Calculated properties

crystal  space group  theory  result
Ra2Y(BO3)2Cl  P21/m, #11  r2SCAN  ⟨q_Bader⟩(Ra) 1.66 e; ⟨q_Bader⟩(Y) 2.31 e; ⟨q_Bader⟩(B) 2.39 e; ⟨q_Bader⟩(O) -1.60 e; ⟨q_Bader⟩(Cl) -0.84 e
AgZn3Al3  P63/m, #176  r2SCAN  N_4d(EF) of Ag in states/(eV·Ag atom) 0.077; N_3d(EF) of Zn in states/(eV·Zn atom) 0.013; N_3p(EF) of Al in states/(eV·Al atom) 0.32
V6CoGa  Pm-3, #200  r2SCAN  bare conduction-electron plasma energy Ep 3.12 eV; ħω of the lowest plasmon 20.16 eV; −ε1/ε2 at 633 nm 0.32; total solar absorptance of an opaque surface 32 %; visible transmittance T_vis at a film thickness of 10 nm 14 %; ⟨ε2^inter⟩ (800–2500 nm) 65
FeC2O4·2H2O  C2/c, #15  HSE06  highest Fe on-site moment magnitude within atom-centered spheres 3.50 Bohr magnetons
GdAg3Br6  C2, #5  r2SCAN+rVV10  electric field gradient Vzz at Gd 1.70 ×10²¹ V/m²; (Vxx − Vyy)/Vzz at the Gd site 0.36; Gd quadrupolar coupling constant CQ (absolute value) 52.2 MHz; highest ν_NQR(Gd) 26.7 MHz
LiTlCa2Cl6  R3  r2SCAN+rVV10  energy above the convex hull 55 meV per atom; cohesive energy (E_coh) 3.94 eV per atom; volumetric mass density 3.14 g/cm³; ΔHf (incl. SOC) -2.291 eV per atom
CH3ON5  Cc, #9  r2SCAN+SOC  valence-band spin splitting 0.00 meV; spin splitting of the conduction band 0.00 meV
Ag8Zn  I4/mmm  r2SCAN  bare conduction-electron plasma energy Ep 8.39 eV; minimum principal-axis bare plasma energy ħω_p,min 8.19 eV; −ε1/ε2 at 633 nm 10; total solar absorptance of an opaque surface 7 %; visible transmittance T_vis at a film thickness of 10 nm 53 %; spectral width of the hyperbolic regime 0.00 eV
Sr5InSe6  C2/m, #12  r2SCAN+rVV10  ⟨q_Bader⟩(Sr) 1.50 e; ⟨q_Bader⟩(In) 0.91 e; ⟨q_Bader⟩(Se) -1.40 e
Sr2PtAu2  C2/m  r2SCAN  lightness (L*) 70; CIE 1976 a* coordinate 0.00; b* -1; CIELAB chroma C* 1
Co2Sn3  P63/mmc, #194  r2SCAN  volume-specific absorption cross-section σ_abs/V of a small sphere in H₂O (400–700 nm) 12 μm²/μm³; volume-specific absorption cross-section σ_abs/V of a small sphere in H₂O (700–1350 nm) 4.4 μm²/μm³
AgSbTeSe  P4/mmm, #123  r2SCAN+rVV10  bulk modulus 67 GPa
TaMnRu2  P4/mmm, #123  r2SCAN  cell volume per atom 14.7 Å3/atom
SrICl  P21/m, #11  r2SCAN+rVV10 shifted to the HSE06 gap  refractive index approximately perpendicular to (001) at a wavelength of 589 nm 1.83; b-axis refractive index at 589 nm 1.84; n (λ = 589 nm, E at 4° to a) 1.87
Sc2HfInC  P4/mmm, #123  r2SCAN  Hf quadrupolar coupling constant CQ (absolute value) 5271 MHz; highest ν_NQR(Hf) 1129 MHz; electric field gradient Vzz at In -0.69 ×10²¹ V/m²; (Vxx − Vyy)/Vzz at the In site 0.00; In quadrupolar coupling constant CQ (absolute value) 12.9 MHz; highest ν_NQR(In) 2.14 MHz
Er2CuGe6  Amm2, #38  r2SCAN  ⟨q_Bader⟩(Er) 1.57 e; ⟨q_Bader⟩(Cu) -0.40 e; ⟨q_Bader⟩(Ge) -0.46 e
NaTlCa2Cl6  R3, #146  r2SCAN+rVV10 shifted to the HSE06 gap  index of refraction at 589 nm for light polarized perpendicular to the c-axis 1.77; refractive index at 589 nm for light polarized along c 1.75
PdCu6Zn2  C2/m, #12  r2SCAN  cell volume per atom 12.3 Å3/atom
CsGaHP3O10  Pca21  r2SCAN  5p-projected electron count per Cs site in the occupied bands 6.0; mean energy of the filled cesium 5p states measured from the valence band edge -5.59 eV; 4s-projected electron count per Ga site in the occupied bands 0.5; mean energy of the filled gallium 4s states measured from the valence band edge -7.36 eV; 4p-projected electron count per Ga site in the occupied bands 0.8; mean energy of the filled gallium 4p states measured from the valence band edge -5.21 eV
Ca2IrIn3  P63/mmc  r2SCAN  cell volume per atom 23.1 Å3/atom
Hf2MnCo2Al5  P4/mbm, #127  r2SCAN  calculated band gap Eg 0.00 eV
Ce2NCl2F  Ibam  r2SCAN+U  c-axis hole effective mass 47 m_0
La2NbRh4As3  P-4m2  r2SCAN  product of resistivity and electron mean free path along the least favourable axis 70.9 ×10⁻¹⁶ Ω m²
C8H9F2N3O4  P21, #4  r2SCAN+SOC  band gap Eg including spin-orbit coupling (r2SCAN) 3.48 eV